- clean (0001) surface of ruthenium, H2 adsorbed on a full inhibitor layer of acetylacetone (enol) (bound by Hacac → C5H7O2* + ½ H2; 2.5 per nm²), 1.57 nm² cell: transition-state theory on r²SCAN+rVV10 (remark: this method missed its lab check on layers' densities and losses; the adsorbed molecule has a nearly broken bond) activation energy of non-dissociative desorption at 250 °C (Arrhenius) 0.42 eV, lg(A/s⁻¹) for desorption of the undissociated molecule, T = 250 °C 15.0, log10 k_des (k_des in s⁻¹) for desorption of the intact molecule at 150 °C 10.1, log10 k_des (k_des in s⁻¹) for desorption of the intact molecule at 250 °C 11.0, log10 k_des (k_des in s⁻¹) for desorption of the intact molecule at 350 °C 11.7, log10 k_des (k_des in s⁻¹) for desorption of the intact molecule at 450 °C 12.1